Simulation summary

[RPBE] Y at the Σ9 (221)[1-10] symmetric tilt grain boundary in bcc Mo, one solute atom per 0.89 nm² (remark: only its sign in r2SCAN was checked against measurements): Rice-Wang ΔW_sep per solute, no solute migration to a better surface site after cleavage (< 0 embrittling) = -0.33 eV
[r²SCAN] H at the Cu(111)/N-terminated wurtzite AlN(0001̄) coincidence interface, one solute atom per 0.72 nm², matched at 13:9 surface cells, rotated by 13.9°, AlN strained by -2.2% and -2.2% (remark: this method missed its lab check; an idealized interface, with no sites tried inside the AlN; the cell's two interfaces act on each other across the thin layer; the fracture surfaces are metastable; the conductor would break within itself first; includes a transfer of charge that parted faces wouldn't have): Rice-Wang change in work of separation per solute atom, solute on the AlN fracture surface (negative if embrittling) = -1.95 eV, ΔW_sep (solute on the AlN fracture surface) = -0.43 J/m²
[rev-vdW-DF2] W in place of Sc at the Al₃Sc(111)/2L graphene coincidence interface, one solute atom per 0.87 nm², matched at 3:16 surface cells, rotated by 30°, graphene strained by 1.8% and 1.8% (remark: the same calculation in r2SCAN missed its lab check; an idealized interface, with no sites tried inside the graphene): Rice-Wang change in work of separation per solute atom, solute on the Al₃Sc fracture surface (negative if embrittling) = 0.01 eV
[r²SCAN] W impurity in the Σ5 (001) twist GB of fcc Ir, one solute atom per 0.74 nm² (remark: only its sign was checked against measurements): Rice-Wang change in work of separation per solute atom, solute at its most stable site on either fracture surface (negative if embrittling) = -0.16 eV, areal change in separation energy caused by the solute, for the most favorable site on either fracture surface = -0.03 J/m²
[GGA-PBEsol] W on an Al site at the Al-terminated θ-CuAl₂(001)/Ta-terminated WC-type TaN(0001) coincidence interface, one solute atom per 1.08 nm², matched at 3:15 surface cells, rotated by 15°, TaN strained by 0.1% and -3.7% (remark: the same calculation in r2SCAN missed its lab check; an idealized interface, with no sites tried inside the TaN; a lower, rearranged form isn't counted; the conductor would break within itself first; the fracture surfaces are metastable): Rice-Wang change in work of separation per solute atom, solute on the TaN fracture surface (negative if embrittling) = 1.92 eV
[r²SCAN] W substituting for Ti at the coincidence interface of C54 TiSi₂(001) with Ru(0001), one solute atom per 0.79 nm², matched at 1:3 surface cells, rotated by 29.9°, Ru strained by 2% and 1.4%, with a the shortest axis and c the longest (remark: this method missed its lab check; an idealized interface, with no sites tried inside the Ru; the conductor would break within itself first): Rice-Wang change in work of separation per solute atom, solute on the TiSi₂ fracture surface (negative if embrittling) = 0.02 eV, ΔW_sep (solute on the TiSi₂ fracture surface) = 0.00 J/m²
[GGA-PBEsol] Ru_Al substitutional defect at the Σ9 (221)[11̄0] symmetric tilt GB in NiAl (CsCl type), one solute atom per 0.74 nm² (remark: not checked against measurements; the cut leaves faces that lie above the crystal's plain ones): Rice-Wang change in work of separation per solute atom, solute at its most stable site on either fracture surface (negative if embrittling) = 0.18 eV
[r²SCAN] W at the Cu Σ11 (332) symmetric tilt GB with [11̄0] tilt axis (fcc), one solute atom per 1.20 nm² (remark: only its sign was checked against measurements): Rice-Wang ΔW_sep per solute, no solute migration to a better surface site after cleavage (< 0 embrittling) = 0.76 eV, change in work of separation per unit area (solute left in its as-cleaved position) = 0.10 J/m²